First-principles data

Within PET-OMat-S (machine-learned potential), monoclinic HgCd₂Se₂Te in No. 8 (remark: without LO-TO splitting) is found to have a highest phonon wavenumber at q = 0 (without LO–TO splitting) of 171 cm-1.

Within r2SCAN+D3(BJ), monoclinic C₅H₄N₂O₂ in No. 11 (under 1 GPa) is found to have a softest optical mode frequency at q = 0 (negative if unstable) of 52.41 cm-1.